DFT results

According to LAK on r2SCAN geometries, an In atom (bonded to 5 O; to 6 O without the defect; 2.41 Å from the defect) at an O vacancy (charge +2; the missing O was bonded to 4 In; nearest metals In at 2.3 Å, In at 2.4 Å, In at 2.5 Å, In at 2.8 Å and Zn at 3.4 Å) in amorphous In-Zn mixed oxide with a molar In-to-Zn ratio of 2:1 (remark: such values missed their lab check, which had only other elements; a learned potential made the glass; the sign means little, as η is near 1) has a quadrupole coupling C_Q of ¹¹⁵In of 180 MHz.